- Ni3Au3Te8 (R-3m): r2SCAN+rVV10 volume per atom 24.7 A^3/atom
- LaY2Mg9 (R-3m, rhombohedral): r2SCAN d ln M/d ln V 1.19, bulk modulus 42.1 GPa